Computed values

C dangling bond (backed by three Si, a C adatom over a second-layer C) near the interface of nitrided SiO2 on the polar faces of 4H-SiC, 0.5 Å into the amorphous SiO2 from interface 1, the Si face, (0001), of 4H-SiC against nitrided SiO2, total charge 0, reaction: C• + H2 → C-H + H / RPBE (remark: one path at one site in one model; the same calculation in HSE06 missed its lab check) / forward barrier 0.35 eV / reverse barrier 0.27 eV / reaction energy (final less initial state) 0.09 eV
O3≡Si• dangling bond near the SiO2/Si0.75Ge0.25(001) interface, with the Si0.75Ge0.25 pseudomorphically strained to Si, 3.6 Å into the amorphous SiO2 from interface 2, total charge 0, reaction: Si-H + H′2 → Si-H′ + HH′ / HISS (remark: one path at one site in one model; the same calculation in HSE06 missed its lab check) / forward barrier 2.52 eV / reverse barrier 2.85 eV / reaction energy (final less initial state) -0.33 eV
Si dangling bond with two N and one O back bonds near the Si(001)/Si2N2O interface, 3.4 Å into the amorphous Si2N2O from interface 2, total charge 0, reaction: Si-H + NH3 → Si-NH2 + H2 / hybrid DFT (HSE06) (remark: one path at one site in one model; the bonds that change differ from those named; not checked against measurements) / forward barrier 2.48 eV / reverse barrier 0.98 eV / reaction energy (final less initial state) 1.50 eV
an N vacancy near the interface of SiO2 on the polar faces of GaN, 1.3 Å into the GaN from interface 1, the Ga face, (0001), of GaN against SiO2, total charge +1, reaction: the N vacancy + H2 → 2 H on its cations / HISS (remark: one path at one site in one model; not checked against measurements) / forward barrier 1.48 eV / reverse barrier 2.22 eV / reaction energy (final less initial state) -0.74 eV
regular Si-O bond near the interface of HfO2/SiO2 on Si(001), 1.7 Å into the amorphous SiO2 from interface 1, the upper (001) face of Si against SiO2, total charge 0, reaction: among the atoms of Si-O + H2, a step that breaks Hf-H and H-H and forms O-H and Si-H / r²SCAN+rVV10 (remark: one path at one site in one model; a more direct path may be much lower; not checked against measurements) / forward barrier 2.98 eV / reverse barrier 0.97 eV
three-coordinated Si defect (2 × Si, 1 × O neighbors) near the interface of Si(001) with SiO2, 1.2 Å into the Si from interface 1, total charge 0, reaction: Si• + H2O → Si-OH + H / LC-ωPBE (remark: one path at one site in one model; the released atom ends up bonded, not free; an end point may not be fully relaxed; more than one step, with one saddle converged; the path dips below its start; not checked against measurements) / forward barrier 0.69 eV
near-interfacial In DB backed by one O and two As in the HfO2/InAs(001) heterostructure (In-terminated substrate), 0.3 Å into the InAs from interface 1, the upper cation-terminated (001) face of InAs against HfO2, total charge 0, reaction: In• + H2 → In-H + H / RPBE (remark: one path at one site in one model; the released atom ends up bonded, not free; an end point may not be fully relaxed; not checked against measurements) / forward barrier 1.35 eV
three-coordinated Ge defect (2 × Ge, 1 × O neighbors) near the interface of Ge(001) with GeO2, 0.9 Å into the Ge from interface 1, total charge 0, reaction: Ge-H → bare Ge + H in a nearby bond / HISS (remark: one path at one site in one model; not checked against measurements) / forward barrier 2.26 eV / reverse barrier 0.71 eV / reaction energy (final less initial state) 1.55 eV
Ga dangling bond back-bonded to three N atoms near the interface of SiO2 on the polar faces of Al0.25Ga0.75N, 0.6 Å into the Al0.25Ga0.75N from interface 1, the metal face, (0001), of Al0.25Ga0.75N against SiO2, total charge 0, reaction: Ga• + H2 → Ga-H + H / RPBE (remark: one path at one site in one model; the H2 is bound to the site; the released atom ends up bonded, not free; not checked against measurements) / forward barrier 1.30 eV / reverse barrier 1.06 eV / reaction energy (final less initial state) 0.24 eV
defect-free In-O bonding site near the interface of an a-SiO2 film on a-InGaZnO4 (model 2), 0.2 Å into the amorphous SiO2 from interface 2, total charge 0, reaction: In-O + H2O → In-OH + H-O / hybrid DFT (HSE06) (remark: one path at one site in one model; the bonds that change differ from those named; the reactants have a lower arrangement; not checked against measurements) / forward barrier 0.74 eV / reaction energy (final less initial state) 0.24 eV
a regular In-O bond near the interface of amorphous Al2O3 on amorphous In3GaZn2O8, 1.7 Å into the amorphous In3GaZn2O8 from interface 1, total charge 0, reaction: among the atoms of In-O + HF, a step that breaks In-O, Zn-O, O-Al and O-H and forms Ga-F, In-O, In-O and O-H / HISS (remark: one path at one site in one model; a more direct path may be much lower; not checked against measurements) / forward barrier 0.58 eV / reverse barrier 1.60 eV
near-interface regular Ga–O bond, a-Al2O3 on a-InGa3Zn2O8, 1.3 Å into the amorphous Al2O3 from interface 1, total charge 0, reaction: among the atoms of Ga-O + H2, a step that breaks H-H and forms O-H and Al-H / r²SCAN+rVV10 (remark: one path at one site in one model; a more direct path may be much lower; a higher saddle may be missing; not checked against measurements) / forward barrier 1.50 eV / reverse barrier 0.58 eV
an O vacancy near the interface of amorphous Al2O3 on bixbyite In2O3(001), 7.3 Å into the bixbyite In2O3 from interface 1, total charge +1, reaction: H in the O vacancy → the vacancy + H on a nearby anion / hybrid DFT (HSE06) (remark: one path at one site in one model; not checked against measurements) / forward barrier 1.67 eV / reverse barrier 0.80 eV / reaction energy (final less initial state) 0.87 eV
•Si≡Si3 defect near the HfO2/Si(001) interface, 0.6 Å into the Si from interface 1, the upper (001) face of Si against HfO2, total charge 0, reaction: Si• + H2O → Si-OH + H / HISS (remark: one path at one site in one model; the released atom ends up bonded, not free; an end point may not be fully relaxed; more than one step, with one saddle converged; not checked against measurements) / forward barrier 1.62 eV / reverse barrier 1.20 eV
regular O atom near the a-HfO2/a-InGaZnO4 interface, 0.7 Å into the amorphous InGaZnO4 from interface 1, total charge +1, reaction: O-H → H on another O, sought towards the channel's middle / hybrid DFT (HSE06) (remark: one path at one site in one model; not checked against measurements) / forward barrier 0.71 eV / reverse barrier 0.73 eV / reaction energy (final less initial state) -0.02 eV
O-vacancy defect near the interface between Al2O3 and Ge(001), 0.4 Å into the amorphous Al2O3 from interface 1, the upper (001) face of Ge against Al2O3, total charge 0, reaction: among the atoms of the O vacancy + H2, a step that breaks Ge-H, Ge-H and Al-O and forms Ge-H, Ge-H, Ge-O, O-Al, Al-O and Al-H / DFT (r2SCAN) (remark: one path at one site in one model; a more direct path may be much lower; not checked against measurements) / forward barrier 1.18 eV / reverse barrier 0.74 eV
O vacancy near the o-HfO2(100)/a-SiO2 interface, 0.3 Å into the orthorhombic HfO2 from interface 1, total charge +1, reaction: H in the O vacancy → the vacancy + H on a nearby anion / HISS (remark: one path at one site in one model; not checked against measurements) / forward barrier 1.44 eV / reverse barrier 0.87 eV / reaction energy (final less initial state) 0.57 eV
regular O atom near the interface of amorphous SiO2 on β-Ga2O3(-201), 5.8 Å into the amorphous SiO2 from interface 2, total charge +1, reaction: among the atoms of O-H, a step that breaks O-H and forms O-H / hybrid DFT (HSE06) (remark: one path at one site in one model; a more direct path may be much lower; not checked against measurements) / forward barrier 1.62 eV / reverse barrier 1.30 eV
a Ge dangling bond (backed by three Ge) near the interface of HfO2 on Ge(001), 0.7 Å into the Ge from interface 2, the lower (001) face of Ge against HfO2, total charge +1, reaction: Ge-H + H on an anion → bare Ge + H2 / DFT (r2SCAN) (remark: one path at one site in one model; the H2 is bound to the site; a doubtful saddle; no saddle lies above both ends; not checked against measurements) / forward barrier 2.24 eV
near-interface oxygen vacancy in a-HfO2/a-InGaZn4O7, 1.8 Å into the amorphous HfO2 from interface 2, total charge +2, reaction: H in the O vacancy + H on a nearby anion → the vacancy + H2 / DFT (r2SCAN) (remark: one path at one site in one model; not checked against measurements) / forward barrier 0.98 eV
(Si2Ga)≡N• dangling bond near the Si3N4/polar GaN interfaces, 1.1 Å into the amorphous Si3N4 from interface 1, the Ga face, (0001), of GaN against Si3N4, total charge 0, reaction: N-H → bare N + H on a nearby anion / RPBE (remark: one path at one site in one model; not checked against measurements) / forward barrier 2.14 eV / reverse barrier 2.01 eV / reaction energy (final less initial state) 0.13 eV
As dangling-bond defect (two Ga back bonds) in the near-interface region of the Al2O3/GaAs(001) stack with As-terminated GaAs, 0.7 Å into the GaAs from interface 1, the upper As-terminated (001) face of GaAs against Al2O3, total charge 0, reaction: As• + H2 → As-H + H / hybrid DFT (HSE06) (remark: one path at one site in one model; a route with other bond changes is lower; the released atom ends up bonded, not free; not checked against measurements) / forward barrier 0.53 eV
unsaturated Ge bond with Ge_2Si back-bonds near the SiO2/Si0.25Ge0.75(001) interface, Si0.25Ge0.75 being strain-free, 0.5 Å into the Si0.25Ge0.75 from interface 2, total charge 0, reaction: Ge• + H2O → Ge-OH + H / DFT (r2SCAN) (remark: one path at one site in one model; the released atom ends up bonded, not free; not checked against measurements) / forward barrier 1.41 eV / reverse barrier 0.84 eV / reaction energy (final less initial state) 0.57 eV
V_O near the amorphous-Al2O3/ZnO(11-20) interface, 2.1 Å into the amorphous Al2O3 from interface 1, total charge +1, reaction: H in the O vacancy → the vacancy + H on a nearby anion / DFT (r2SCAN) (remark: one path at one site in one model; not checked against measurements) / forward barrier 2.68 eV
near-interface regular Al–O bond, a-HfO2 on a-Al2O3, 1.3 Å into the amorphous Al2O3 from interface 1, total charge 0, reaction: Al-O + H2 → Al-H + H-O / HISS (remark: one path at one site in one model; the bonds that change differ from those named; not checked against measurements) / forward barrier 1.37 eV / reverse barrier 0.60 eV / reaction energy (final less initial state) 0.76 eV
regular O atom near the a-Al2O3/a-InGaZnO4 interface, 1.2 Å into the amorphous Al2O3 from interface 1, total charge +1, reaction: O-H → H on another O, sought towards the channel's middle / DFT (r2SCAN) (remark: one path at one site in one model; not checked against measurements) / forward barrier 0.27 eV
near-interface oxygen vacancy in a-Al2O3/a-InGaZn4O7, 0.2 Å into the amorphous InGaZn4O7 from interface 2, total charge +1, reaction: H in the O vacancy → the vacancy + H on a nearby anion / hybrid DFT (HSE06) (remark: one path at one site in one model; may include a change elsewhere in the stack; not checked against measurements) / forward barrier 1.58 eV
Si4O5N2 on Si(001), Si dangling bond (backed by three Si, a model of the Pb1 centre) near the interface, 1.0 Å into the Si from interface 2, total charge +1, reaction: Si-H + H in a bond of the channel → bare Si + H2 / hybrid DFT (HSE06) (remark: one path at one site in one model; the H2 is bound to the site; the reactants have a lower arrangement; this method missed its lab check) / forward barrier 0.59 eV / reaction energy (final less initial state) 0.10 eV
missing O atom near the interface of noncrystalline Al2O3 with the β-Ga2O3(-201) surface, 1.1 Å into the β-Ga2O3 from interface 1, total charge +2, reaction: H in the O vacancy + H on a nearby anion → the vacancy + H2 / DFT (r2SCAN) (remark: one path at one site in one model; the reactants have a lower arrangement; not checked against measurements) / forward barrier 0.40 eV / reaction energy (final less initial state) 0.18 eV
As DB with one Al, one Ga and one In back bond near the Al<sub>2</sub>O<sub>3</sub>/As-terminated In<sub>0.5</sub>Ga<sub>0.5</sub>As(001) interface, 1.0 Å into the In0.5Ga0.5As from interface 2, the lower As-terminated (001) face of In0.5Ga0.5As against Al2O3, total charge 0, reaction: As• + NH3 → As-NH2 + H / DFT (r2SCAN) (remark: one path at one site in one model; the bonds that change differ from those named; the released atom ends up bonded, not free; not checked against measurements) / forward barrier 0.97 eV / reverse barrier 1.34 eV / reaction energy (final less initial state) -0.37 eV
(Si2Ga)≡N• dangling bond near the Si3N4/polar Al0.25Ga0.75N interfaces, 1.1 Å into the amorphous Si3N4 from interface 1, the metal face, (0001), of Al0.25Ga0.75N against Si3N4, total charge 0, reaction: N-H + H′2 → N-H′ + HH′ / RPBE (remark: one path at one site in one model; an end point may not be fully relaxed; more than one step, with one saddle converged; the path dips below its start; not checked against measurements) / forward barrier 1.48 eV
V_N defect in the interface region of Al2O3 on Al0.25Ga0.75N(0001), 1.5 Å into the Al0.25Ga0.75N from interface 1, the Ga face, (0001), of Al0.25Ga0.75N against Al2O3, total charge +2, reaction: H in the N vacancy → the vacancy + H on a nearby anion / hybrid DFT (HSE06) (remark: one path at one site in one model; not checked against measurements) / forward barrier 1.80 eV